DFT results

formula & space group & theory & result & observed \\
\hline
RbNaBe2F6 & C2/m & r²SCAN & total magnetic moment per atom 0.0 μ_B/atom & - \\
Cs3SbS2F4 & P1 & r2SCAN+rVV10 & computed electronic band gap 1.8 eV & - \\
ZrMo2O8 (zirconium molybdate) & P-3m1 & r2SCAN+rVV10 & density 4.07 g cm⁻³; energy relative to competing phases 33 meV per atom; cohesive energy Ec 6.24 eV/atom & ZrMo2O8 (phase not stated): density 3.9 g/cm³ \\
RaOs2O6 & Fd-3m & r²SCAN & computed electronic band gap 0.5 eV & - \\